Compound & System & Functional & Remark & Minimum bond length from adsorbed-species hydrogen to surface silicon [Å] \\
\hline
atomic H on Si-terminated tetragonal MoSi2(112) with 4.0 PF3 per nm² preadsorbed & surface cell area 1.24 nm² & rev-vdW-DF2 & the surface itself rearranges; the layer rearranges into a lower form than its reference; an adsorbed state may be short-lived; the layer has a lower arrangement that the search missed; the search may have missed a lower arrangement of the layer & 1.51 \\